Calculated properties

Formula  Symmetry  Case  Method  Remark  Result
Cu2O  Pn-3m  N on O's site next to a vacancy of O, charge -1, Cs but nearly C3v symmetry, atom: the defect's N, with 4 Cu as neighbours  DFT (r2SCAN)  the structure may be metastable in r2SCAN  on-site IFC along the stiffest principal axis (rest of the lattice fixed) 22.5 eV/Å²; on-site force constant along the intermediate principal axis (all other atoms fixed) 21.3 eV/Å²; self-force constant along the softest principal axis with the rest of the lattice frozen 20.6 eV/Å²
wurtzite aluminum nitride  P6_3mc, No. 186  Al-site B neighboring Al-site Ga, charge 0, Cs symmetry, atom: the defect's B, with 4 N as neighbours  DFT (r2SCAN)  -  on-site IFC along the stiffest principal axis (rest of the lattice fixed) 16.8 eV/Å²; on-site force constant along the intermediate principal axis (all other atoms fixed) 15.2 eV/Å²; self-force constant along the softest principal axis with the rest of the lattice frozen 14.6 eV/Å²
diamond-cubic germanium  -  Si at a substitutional site neighboring Si at a substitutional site, at the measured lattice, charge 0, D3d symmetry, atom: one of the defect's two Si, with 1 Si and 3 Ge as neighbours  DFT (r2SCAN)  -  on-site IFC along the stiffest principal axis (rest of the lattice fixed) 12.8 eV/Å²; on-site force constant along the intermediate principal axis (all other atoms fixed) 12.2 eV/Å²; self-force constant along the softest principal axis with the rest of the lattice frozen 12.2 eV/Å²
CuAu-I ordered InGaAs2  P-4m2  vacancy of In next to interstitial H, In and Ga in alternate (001) planes (the real alloy is mostly random), charge -2, Cs symmetry, atom: the defect's H, with 1 As as neighbours  DFT (r2SCAN)  -  on-site IFC along the stiffest principal axis (rest of the lattice fixed) 17.0 eV/Å²; on-site force constant along the intermediate principal axis (all other atoms fixed) 1.22 eV/Å²; self-force constant along the softest principal axis with the rest of the lattice frozen 0.90 eV/Å²; harmonic zero-point energy difference (H minus D) 58 meV
MgO  Fm-3m  N on O's site, charge +4, Cs symmetry, atom: the defect's N, with 2 O and 4 Mg as neighbours  DFT (r2SCAN)  -  on-site IFC along the stiffest principal axis (rest of the lattice fixed) 30.9 eV/Å²; on-site force constant along the intermediate principal axis (all other atoms fixed) 20.7 eV/Å²; self-force constant along the softest principal axis with the rest of the lattice frozen 17.6 eV/Å²
silicon-I  -  S at a substitutional site neighboring a N interstitial defect, charge 0, Cs symmetry, atom: the defect's S, with 3 Si as neighbours  DFT (r2SCAN)  a nearby empty level may soften the modes too much; may depend on the cell's size and k-points  on-site IFC along the stiffest principal axis (rest of the lattice fixed) 8.26 eV/Å²; on-site force constant along the intermediate principal axis (all other atoms fixed) 7.06 eV/Å²; self-force constant along the softest principal axis with the rest of the lattice frozen 4.27 eV/Å²
baddeleyite (zirconia)  -  O-site N neighboring O-site N, charge +2, at a 3-fold site of O, C1 symmetry, atom: one of the defect's two N, with 1 N and 3 Zr as neighbours  DFT (r2SCAN)  the ground state's spin is unsure  on-site IFC along the stiffest principal axis (rest of the lattice fixed) 56.8 eV/Å²; on-site force constant along the intermediate principal axis (all other atoms fixed) 11.5 eV/Å²; self-force constant along the softest principal axis with the rest of the lattice frozen 8.39 eV/Å²
4H-silicon carbide  -  Si-site Mg, 4H polytype, charge 0, C3v symmetry, atom: the defect's Mg, with 4 C as neighbours  DFT (r2SCAN)  -  on-site IFC along the stiffest principal axis (rest of the lattice fixed) 12.1 eV/Å²; on-site force constant along the intermediate principal axis (all other atoms fixed) 9.79 eV/Å²; self-force constant along the softest principal axis with the rest of the lattice frozen 9.39 eV/Å²